monoclinic WTa2Ge3Si3 (space group No. 5) by r²SCAN → formation energy from the elements -0.2 eV per atom
Pt4B (space group R-3m) by MACE-MPA-0 (machine-learned potential) → formation energy from the elements -0.2 eV per atom
monoclinic SnSr2I6 (space group No. 12) by SevenNet-l3i5+D3(BJ) (machine-learned potential) → formation energy from the elements -1.6 eV per atom
monoclinic Ba4GeTeI2 (space group No. 10) by r²SCAN → formation energy from the elements -1.7 eV per atom
monoclinic BiSc3S6 (space group No. 11) by r²SCAN+rVV10 → formation energy from the elements -1.8 eV per atom
tetragonal AgCa2 (space group No. 140) by GGA-PBEsol → formation energy from the elements -0.2 eV per atom
orthorhombic PdRhLa2Ge4 (space group No. 38) by GGA-PBEsol → formation energy from the elements -0.9 eV per atom
rhombohedral Sn3Au2LiSr3 (space group No. 155) by PET-OMAD-S (machine-learned potential) → formation energy from the elements -0.7 eV per atom
cubic Sn3CdTe4 (space group No. 221) by HSE (remark: doubtful: it includes the strain energy of another functional's geometry) → formation energy from the elements -0.3 eV per atom
BaAg5Ga2 (space group Immm) by r²SCAN+D4 → formation energy from the elements -0.1 eV per atom
monoclinic ordered K2.5Rb0.5AuBr2 (space group No. 5) by GGA-PBEsol → formation energy from the elements -1.2 eV per atom
trigonal ZnMgSrSb2O8 (space group No. 143) by PBEsol+D3 (remark: doubtful: it includes the strain energy of another functional's geometry) → formation energy from the elements -1.8 eV per atom